Computed values

Na2Br3 (R-3c) / PBE / cell volume per atom 31 Å³/atom
Ga2NP (P-4m2), -3.6% uniaxial strain along [100] / SCAN / cell volume per atom 15 Å³/atom